Computed values

Calculations on Ti on Y's site in cubic Y2O3 in Ia-3 (charge 0, spin 1/2, on the Y site with 6 O at a mean 2.28 Å, about S6 symmetry, nucleus: O with 1 Ti at 2.15 Å and 3 Y at 2.28 to 2.32 Å, 2.15 Å from the atom with the most spin, mean of 6 alike) with hybrid DFT (HSE06) yield a ¹⁷O isotropic hyperfine coupling constant of 1.72 MHz, a ¹⁷O anisotropic HFCC A<sub>aniso</sub> (A∥ = A<sub>iso</sub> + 2A_aniso) of -1.95 MHz, an electric quadrupole interaction constant eQV_zz/h of O-17 of -1.49 MHz, an asymmetry parameter η of 0.24 and a spin density integrated over the atom's Voronoi cell of 0.011 electrons.

Calculations on the yttrium-lanthanum pair (YHf–LaHf) in monoclinic HfO<sub>2</sub> (charge -1, spin 1/2, about C1 symmetry, nucleus: O with 3 Hf at 2.13 to 2.21 Å and 1 La at 2.43 Å, 4.44 Å from the atom with the most spin) with DD-PBE0 on HSE06 geometries (remark: this charge is never the stable one) yield a ¹⁷O isotropic hyperfine coupling constant of -3.30 MHz, a ¹⁷O anisotropic HFCC A<sub>aniso</sub> (A∥ = A<sub>iso</sub> + 2A_aniso) of -2.21 MHz, an electric quadrupole interaction constant eQV_zz/h of O-17 of 0.94 MHz and a spin density integrated over the atom's Voronoi cell of 0.012 electrons.

Calculations on the hafnium-calcium pair (HfAl–CaAl) in corundum (Al<sub>2</sub>O<sub>3</sub>) (charge -1, spin 1/2, about C3 symmetry, nucleus: O with 2 Al at 1.81 to 1.82 Å, 1 Hf at 2.13 Å and 1 Ca at 2.29 Å, 2.13 Å from the atom with the most spin, mean of 3 alike) with hybrid DFT (HSE06) yield a ¹⁷O isotropic hyperfine coupling constant of -4.06 MHz, a ¹⁷O anisotropic HFCC A<sub>aniso</sub> (A∥ = A<sub>iso</sub> + 2A_aniso) of -2.87 MHz, an electric quadrupole interaction constant eQV_zz/h of O-17 of -3.41 MHz, an asymmetry parameter η of 0.64, a spin density integrated over the atom's Voronoi cell of 0.035 electrons and a p-orbital spin population in the atom's PAW sphere of 0.007 electrons.

Calculations on titanium replacing germanium (TiGe) in α-quartz GeO<sub>2</sub> (charge +1, spin 1/2, about C1 symmetry, nucleus: O with 1 Ge at 1.76 Å and 1 Ti at 1.77 Å, 2.89 Å from the atom with the most spin) with PBEsol on HSE06 geometries (remark: a lower, rearranged state exists) yield a ¹⁷O isotropic hyperfine coupling constant of -4.62 MHz, a ¹⁷O anisotropic HFCC A<sub>aniso</sub> (A∥ = A<sub>iso</sub> + 2A_aniso) of -12.2 MHz, an electric quadrupole interaction constant eQV_zz/h of O-17 of -3.95 MHz and a spin density integrated over the atom's Voronoi cell of 0.080 electrons.

Calculations on the zinc-nitrogen pair (ZnGa–NO) in beta-Ga<sub>2</sub>O<sub>3</sub> in No. 12 (charge +2, spin 1, on the Ga site with 4 O at a mean 1.84 Å and the O site with 3 Ga at a mean 1.91 Å, about C1 symmetry, nucleus: O with 1 N at 1.27 Å and 1 Ga at 2.05 Å, 1.27 Å from the atom with the most spin) with hybrid DFT (HSE06) (remark: the ground state is unsure) yield a ¹⁷O isotropic hyperfine coupling constant of -21.6 MHz, a ¹⁷O anisotropic HFCC A<sub>aniso</sub> (A∥ = A<sub>iso</sub> + 2A_aniso) of 19.4 MHz, an electric quadrupole interaction constant eQV_zz/h of O-17 of -8.49 MHz, an asymmetry parameter η of 0.41, a spin density integrated over the atom's Voronoi cell of 0.428 electrons and a s-orbital spin population in the atom's PAW sphere of 0.007 electrons.

With PBEsol on HSE06 geometries, we obtain for the tungsten-lanthanum pair (WHf–LaHf) in ordered Hf<sub>0.5</sub>Zr<sub>0.5</sub>O<sub>2</sub> in No. 7 (polar orthorhombic phase, Hf and Zr in alternate (001) planes, charge -2, spin 3/2, about C1 symmetry, nucleus: O with 1 W at 2.08 Å, 2 Zr at 2.10 to 2.14 Å and 1 La at 2.29 Å, 2.08 Å from the atom with the most spin) a ¹⁷O isotropic hyperfine coupling constant of 1.24 MHz, a ¹⁷O anisotropic HFCC A<sub>aniso</sub> (A∥ = A<sub>iso</sub> + 2A_aniso) of 1.41 MHz, an electric quadrupole interaction constant eQV_zz/h of O-17 of 2.24 MHz and a spin density integrated over the atom's Voronoi cell of 0.094 electrons.

With hybrid DFT (HSE06), we obtain for Ta on Zr's site next to Y on Zr's site in monoclinic ZrO2 in P21/c (charge -1, spin 1/2, about C1 symmetry, nucleus: O with 1 Ta at 2.03 Å and 2 Zr at 2.09 to 2.15 Å, 2.03 Å from the atom with the most spin) a ¹⁷O isotropic hyperfine coupling constant of 4.25 MHz, a ¹⁷O anisotropic HFCC A<sub>aniso</sub> (A∥ = A<sub>iso</sub> + 2A_aniso) of -2.78 MHz, an electric quadrupole interaction constant eQV_zz/h of O-17 of -1.66 MHz, an asymmetry parameter η of 0.71, a spin density integrated over the atom's Voronoi cell of 0.031 electrons and a s-orbital spin population in the atom's PAW sphere of -0.001 electrons.

With DD-PBE0 on HSE06 geometries, we obtain for the copper-germanium pair (Cu<sub>i</sub>–Ge<sub>Si</sub>) in α-quartz SiO<sub>2</sub> (charge +2, spin 1/2, about C1 symmetry, nucleus: O with 2 Si at 1.68 to 1.69 Å and 1 Cu at 1.90 Å, 1.9 Å from the atom with the most spin) a ¹⁷O isotropic hyperfine coupling constant of -29.2 MHz, a ¹⁷O anisotropic HFCC A<sub>aniso</sub> (A∥ = A<sub>iso</sub> + 2A_aniso) of -7.73 MHz, an electric quadrupole interaction constant eQV_zz/h of O-17 of 5.24 MHz and a spin density integrated over the atom's Voronoi cell of 0.036 electrons.

Calculations on the strontium-fluorine pair (SrLa–FO) in hexagonal La<sub>2</sub>O<sub>3</sub> (charge +1, spin 1/2, on the O site with 6 La at a mean 2.73 Å, about C1 symmetry, nucleus: O with 4 La at 2.36 to 2.52 Å, 2.98 Å from the atom with the most spin) with PBEsol on HSE06 geometries (remark: a lower, rearranged state exists) yield a ¹⁷O isotropic hyperfine coupling constant of -4.83 MHz, a ¹⁷O anisotropic HFCC A<sub>aniso</sub> (A∥ = A<sub>iso</sub> + 2A_aniso) of -13.9 MHz, an electric quadrupole interaction constant eQV_zz/h of O-17 of -2.03 MHz and a spin density integrated over the atom's Voronoi cell of 0.091 electrons.